Simulation summary

r2SCAN predicts that the neutral aluminum vacancy (site 4 of 4) in Al3P2As (space group P-4m2) (48-atom cell, chemical potentials of the pure elements) has a formation energy of 4.4 eV.

PBEsol gives the neutral arsenic vacancy (site 1 of 4) in Ga3PAs2 (space group Pm) (24-atom cell, chemical potentials of the pure elements) a formation energy of 2.9 eV.

r2SCAN gives the neutral palladium vacancy (site 3 of 4) in Ca2MnPd9 (space group P4/mmm) (24-atom cell, chemical potentials of the pure elements) a formation energy of 1.1 eV.

PBEsol predicts that a neutral native arsenic interstitial in Th3P4-type Pa3As4 (28-atom host supercell, As-rich regime) has a formation energy of 2.2 eV.

LDA gives a neutral In interstitial in In2Te (space group P-3m1) (54-atom cell, In-rich) (remark: doubtful: it includes the strain energy of another functional's geometry) a formation energy of 0.6 eV.

HSE06 predicts that a neutral lead antisite on the tin site in Pb3SnS4 (space group P-1) (32-atom cell, chemical potentials of the pure elements) has a formation energy of -0.5 eV.

HSE06 gives the neutral calcium vacancy in CaCu2Zn2 (space group I4/mmm) (25-atom cell, chemical potentials of the pure elements) (remark: doubtful: it includes the strain energy of another functional's geometry) a formation energy of 2.9 eV.

r2SCAN+SOC predicts that a neutral Nb vacancy (site 2 of 2) in HfTaNbN3 (space group P3m1) (48-atom cell, from the pure elements) (remark: doubtful: it includes the strain energy of another functional's geometry) has a formation energy of 3.3 eV.

PBEsol predicts that a neutral native oxygen interstitial in Rb2KNbO4 (space group I-42m) (32-atom cell, chemical potentials of the pure elements) has a formation energy of 0.1 eV.

revTPSS gives a neutral Pt-on-Ti antisite in ZrTiPt2Si2 (space group P-4m2) (48-atom cell, from the pure elements) (remark: doubtful: it includes the strain energy of another functional's geometry) a formation energy of 4.1 eV.

PBEsol gives the neutral oxygen vacancy in a sheet of ReOF2 (32-atom cell, chemical potentials of the pure elements) a formation energy of 4.5 eV.

SevenNet-l3i5 (machine-learned potential) predicts that a neutral Se vacancy (3-fold site) in Chevrel phase PuMo6Se8 (space group R-3) (30-atom cell, from the pure elements) has a formation energy of 2.2 eV.